| crystal | space group | theory | total magnetic moment per atom [μB/atom] |
|---|---|---|---|
| La6Sc4Al5SiO23N | C2 | HSE06 | 0.00 |